Computed values

## GeSc2Se2Te2, atomically thin sheet, -0.5% biaxial strain in its plane
rev-vdW-DF2 results
DOS within ~0.2 eV of EF: 0.285 states/eV per atom
strain energy: 0.383 meV/atom
mean in-plane stress (σxx + σyy)/2 (negative in compression): -0.607 N/m

## MgY4ScOs2 (space group #166)
LDA results
DOS within ~0.2 eV of EF: 0.952 states/eV per atom

## TaNbCN (space group #156)
PBE results
DOS within ~0.2 eV of EF: 0.400 states/eV per atom
average band velocity magnitude at EF: 4.525 10⁵ m/s

## ordered W0.4Mo0.6 (space group #166), at 10 GPa
PBEsol results
DOS within ~0.2 eV of EF: 0.763 states/eV per atom

## Ni4AgCoSn2 (space group #160)
PBEsol results
DOS within ~0.2 eV of EF: 0.950 states/eV per atom
near-EF spin polarization: -30.98 %
highest spin moment of any atom: 0.752 Bohr magnetons

## WC-type CrC (space group P-6m2)
LDA results
DOS within ~0.2 eV of EF: 0.303 states/eV per atom
average band velocity magnitude at EF: 3.880 10⁵ m/s

## Ti4Fe2CN (space group #164)
r²SCAN results
DOS within ~0.2 eV of EF: 0.528 states/eV per atom
near-EF spin polarization: -1.90 %
highest spin moment of any atom: 1.893 Bohr magnetons

## beta-zirconium (space group #229)
PBEsol results
DOS within ~0.2 eV of EF: 1.677 states/eV per atom
average band velocity magnitude at EF: 4.287 10⁵ m/s
Drude ħω_p (rms average over x, y and z): 6.637 eV
product of resistivity and electron mean free path, averaged over directions: 5.557 10⁻¹⁶ Ω m²
energy with respect to the hexagonal close-packed structure: 65.86 meV/atom

## AgCuSn (space group I4mm)
PBE results
DOS within ~0.2 eV of EF: 0.296 states/eV per atom
average band velocity magnitude at EF: 10.18 10⁵ m/s

## molybdenum mononitride (space group #194), +2% biaxial strain in the (0001) plane, other dimensions held
PBE+rVV10L results
DOS within ~0.2 eV of EF: 0.426 states/eV per atom

## HfTiW4 (space group F-43m)
PW91 results
DOS within ~0.2 eV of EF: 0.441 states/eV per atom

## HfVSi2 (space group #47)
PBEsol results
DOS within ~0.2 eV of EF: 0.733 states/eV per atom
average band velocity magnitude at EF: 3.824 10⁵ m/s

## LuY (space group #187)
PBE results
DOS within ~0.2 eV of EF: 1.690 states/eV per atom
average band velocity magnitude at EF: 3.103 10⁵ m/s

## ordered Cs0.5K0.5CaP (space group #47)
LDA results
DOS within ~0.2 eV of EF: 0.313 states/eV per atom

## high-temperature hexagonal CsCuCl3 (space group P63/mmc)
PBE results
DOS within ~0.2 eV of EF: 0.819 states/eV per atom
near-EF spin polarization: -98.55 %
highest spin moment of any atom: 0.539 Bohr magnetons
measured: CsCuCl3 (hexagonal, P6122): ordered moment = 0.58 μB (for Cu, 4.2 K)

## marcasite FeTe2 (space group Pnnm), +1% uniaxial strain along [010]
PBEsol results
DOS within ~0.2 eV of EF: 0.115 states/eV per atom
strain energy: 1.415 meV/atom
σ_uniaxial (tensile > 0): 2.311 GPa